First-principles data

Within hybrid DFT (HSE06), the (10-10) facet of MgAu2Ga [P63/mmc, No. 194] (thickness t = 11.4 Å) is found to have a work function Φ of 4.15 eV.
The (100) facet of CrB-type NbB [Cmcm, No. 63] (thickness t = 9.8 Å) was studied in hybrid DFT (HSE06), where its work function Φ equals 3.95 eV. In the lab, NbB (Cmcm) shows a work function of 3.61 eV (298 K).
Within DFT (r2SCAN), the (100) facet of Zr2PtNi2 [P4/mbm, No. 127] (thickness t = 10.3 Å) is found to have a work function Φ of 3.69 eV.
The (110) facet of YAu8Al2 [C2/m, No. 12] (thickness t = 8.1 Å) was studied in DFT (r2SCAN), where its work function Φ equals 4.86 eV.
Within DFT (r2SCAN), a slab model of the (110) surface of CuAu5Sn4 (~12 Å thick, outermost Sn replaced by Ag) is found to have a work function Φ of 4.45 eV.
Within HISS, the (100) facet of VMo4 [C2/m, No. 12] (thickness t = 18.9 Å) is found to have a work function Φ of 4.16 eV.
Within DFT-PBEsol, the (100) surface of Co3Si [Pmmn] (4.0 Å film) is found to have a work function Φ of 5.03 eV.
The (110) facet of Ir2Ni [Immm, No. 71] (thickness t = 13.0 Å) was studied in DFT-PBEsol, where its work function Φ equals 5.53 eV.
A Cl atom occupying a S lattice site in a sheet of ordered MoS0.5SeTe0.5 (site fraction 1/6) was studied in DFT-PBEsol (remark: doubtful: the cell isn't fully relaxed), where its work function Φ equals 4.00 eV.
The (101) facet of CaAgF4 [I41/a, No. 88] (thickness t = 9.9 Å) was studied in DFT (r2SCAN), where its work function Φ equals 7.04 eV.
Within DFT (r2SCAN), the (010) facet of SrMg5Pd2 [Immm, No. 71] (thickness t = 8.2 Å) is found to have a work function Φ of 3.34 eV.
The (0001) facet of NiSnSb [R-3m, No. 166] (thickness t = 21.1 Å) was studied in rMS-RPBEl, where its work function Φ equals 4.41 eV.
Within DFT-PBEsol, the (100) facet of D022-TiNi3 (thickness t = 5.3 Å) is found to have a work function Φ of 4.44 eV.
The (001) surface of PtAu8 [I4/mmm] (6.1 Å film) was studied in DFT (r2SCAN) (remark: doubtful), where its work function Φ equals 5.22 eV.
Within HSEsol, the (001) facet of FeB-type ZrGe (thickness t = 8.1 Å) is found to have a work function Φ of 3.83 eV.
A slab model of the (001) surface of Mg4Y3Cu2 (approximately 8 Å thick, indexed in the ordered unit cell, with Lu on the outermost Y sites) was studied in DFT-PBEsol, where its work function Φ equals 3.34 eV.